Simulation summary

Formula; Space group; Case; Method; Remark; Formation energy E_f [eV]
Ge2Si5; Cm; neutral Ge vacancy defect (site 3 of 4), 42-atom cell, Si-rich; PBEsol; doubtful; 2.96